DFT results

formula, space group, system, measured, method, result
SnPtS2TeSe, C2/m, +1.2% uniaxial strain along [010], -, rVV10, volume 25 Å³ per atom
D022-Mn3Ga, I4/mmm, -2% uniaxial strain along [001], "unstrained Mn3Ga (D0_22, I4/mmm): ordered moment = 3.29 μB (for Mn, 2b site, total magnitude, tilted 21 deg from c-axis, neutron diffraction)", PBEsol+SOC, "density of states within about 0.2 eV of the Fermi level 0.791 states/eV per atom; largest spin moment on one atom 2.981 μB; largest orbital moment on one atom, in size 0.020 μB"
TaWMo2As4, Amm2, -, -, r2SCAN, electron-phonon coupling constant λ 0.253; electrons' mean free path at 300 K 8.711 nm
Y2Ir2In, Immm, -1.5% biaxial strain in the (100) plane, -, PET-OMAD-S (machine-learned potential), "energy relative to the unstrained cell 5.076 meV/atom; mean in-plane stress, positive in tension -2.629 GPa"